DFT (r2SCAN) run on WMnB (Pmma, No. 51) finished: elastic stiffness C44 = 224 GPa, elastic stiffness C55 = 189 GPa, elastic stiffness C66 = 229 GPa
DFT (r2SCAN) run on La₄Ir₃Pd (Pmm2, No. 25) finished: elastic stiffness C44 = 37.4 GPa, elastic stiffness C55 = 17.1 GPa, elastic stiffness C66 = 22.8 GPa
r2SCAN+U run on LiNi₂P₃O₁₀ (P2₁/m, No. 11) finished: elastic stiffness C11 = 181 GPa, elastic stiffness C12 = 81.1 GPa, elastic stiffness C13 = 83.7 GPa, elastic stiffness C22 = 180 GPa, elastic stiffness C23 = 60.0 GPa, elastic stiffness C33 = 293 GPa
DFT (r2SCAN) run on ScRu₂Si (Fm-3m, No. 225) finished: elastic stiffness C11 = 353 GPa, elastic stiffness C12 = 142 GPa, elastic stiffness C44 = 63.2 GPa